DFT results

According to detailed balance with unit sticking on optB88-vdW//rev-vdW-DF2, CO(ads) on hex. MoSi<sub>2</sub>(10-11) (Si-term.) (remark: the same calculation in rev-vdW-DF2 missed its lab check on binding energies) has a log₁₀ of the desorption rate coefficient in s⁻¹ at 200 °C of 2.3, a log₁₀ of the desorption rate coefficient in s⁻¹ at 300 °C of 4.6 and a log₁₀ of the desorption rate coefficient in s⁻¹ at 400 °C of 6.3.
At the detailed balance with unit sticking on rev-vdW-DF2 level, the cyclopentadiene/Mo(110) adsorption system (remark: this method missed its lab check on binding energies) shows a log₁₀ of the desorption rate coefficient in s⁻¹ at 200 °C of -8.9, a log₁₀ of the desorption rate coefficient in s⁻¹ at 300 °C of -4.2 and a log₁₀ of the desorption rate coefficient in s⁻¹ at 400 °C of -0.9.
At the detailed balance with unit sticking on r²SCAN+rVV10//rev-vdW-DF2 level, CH<sub>3</sub>N(CH<sub>3</sub>)CH<sub>2</sub>CHCH<sub>2</sub> on the Al-terminated (001) surface of θ-phase CuAl<sub>2</sub> (remark: the same calculation in rev-vdW-DF2 missed its lab check on binding energies) shows a log₁₀ of the desorption rate coefficient in s⁻¹ at 200 °C of -1.6, a log₁₀ of the desorption rate coefficient in s⁻¹ at 300 °C of 2.0 and a log₁₀ of the desorption rate coefficient in s⁻¹ at 400 °C of 4.6.
At the detailed balance with unit sticking on optB88-vdW//rev-vdW-DF2 level, TiCl<sub>4</sub> adsorbed on the TiSi<sub>2</sub> (131) facet terminated by silicon and titanium (C54 structure, a axis shortest, c axis longest) (remark: the same calculation in rev-vdW-DF2 missed its lab check on binding energies) shows a log₁₀ of the desorption rate coefficient in s⁻¹ at 200 °C of -16.6, a log₁₀ of the desorption rate coefficient in s⁻¹ at 300 °C of -10.7 and a log₁₀ of the desorption rate coefficient in s⁻¹ at 400 °C of -6.6.
At the detailed balance with unit sticking on RPBE//rev-vdW-DF2 level, HN(CH3)2 adsorbed on Al-terminated Al3Ti(110) (remark: the same calculation in rev-vdW-DF2 missed its lab check on binding energies) shows a log₁₀ of the desorption rate coefficient in s⁻¹ at 200 °C of 12.3, a log₁₀ of the desorption rate coefficient in s⁻¹ at 300 °C of 13.0 and a log₁₀ of the desorption rate coefficient in s⁻¹ at 400 °C of 13.5.
According to detailed balance with unit sticking on rev-vdW-DF2, CH<sub>3</sub>CN(ads) on CoAl(110) with Al/Co termination (remark: this method missed its lab check on binding energies) has a log₁₀ of the desorption rate coefficient in s⁻¹ at 200 °C of -5.3, a log₁₀ of the desorption rate coefficient in s⁻¹ at 300 °C of -1.4 and a log₁₀ of the desorption rate coefficient in s⁻¹ at 400 °C of 1.3.
According to detailed balance with unit sticking on r²SCAN+rVV10//rev-vdW-DF2, NH<sub>3</sub> adsorbed on the Si-terminated HfSi(210) surface (b < c < a) (remark: the same calculation in rev-vdW-DF2 missed its lab check on binding energies) has a log₁₀ of the desorption rate coefficient in s⁻¹ at 200 °C of 1.0, a log₁₀ of the desorption rate coefficient in s⁻¹ at 300 °C of 3.4 and a log₁₀ of the desorption rate coefficient in s⁻¹ at 400 °C of 5.1.
According to detailed balance with unit sticking on optB88-vdW//rev-vdW-DF2, BH<sub>3</sub> adsorbed on the Ir(111) surface (remark: the same calculation in rev-vdW-DF2 missed its lab check on binding energies) has a log₁₀ of the desorption rate coefficient in s⁻¹ at 200 °C of -10.1, a log₁₀ of the desorption rate coefficient in s⁻¹ at 300 °C of -5.4 and a log₁₀ of the desorption rate coefficient in s⁻¹ at 400 °C of -2.2.